First-principles data

compound, symmetry, case, functional, formation enthalpy [eV]
Co9Se8, "I4/mmm, tetragonal", "neutral Co vacancy (V(Co)) (7-fold site), Se-rich environment, 34 atoms per supercell", PBEsol, 0.0